DFT results

Formula & System & Functional & Remark & Result \\
\hline
an O vacancy near the interface of amorphous HfO2 on amorphous InGa3Zn2O8 & 0.7 Å into the amorphous InGa3Zn2O8 from interface 1 & r²SCAN & one site in one model; one charge is only metastable; the glass itself may hold the carrier; a nearby site is lower; a lower state of another sort isn't counted; a lower structure may be missing; the same calculation in HSE06 missed its lab check & transition level above valence band of amorphous InGa3Zn2O8 (+2/0) 2.12 eV \\
H interstitial near the amorphous Al$_{2}$O$_{3}$/amorphous InGa$_{3}$Zn$_{2}$O$_{8}$ interface & 3.0 Å into the amorphous InGa3Zn2O8 from interface 2, bonded to 1 O at charge +1, bonded to 1 Ga + 1 In at charge -1 & TASK & one site in one model; a metastable level in HSE06; the glass itself may hold the carrier; not converged with the cell's size; the same calculation in HSE06 missed its lab check & transition level above valence band of amorphous InGa3Zn2O8 (0/-1) 0.00 eV \\